hexagonal ordered Zr0.5Ti0.5N (P-6m2) / r²SCAN (remark: doubtful) / average v_F 4.188 10⁵ m/s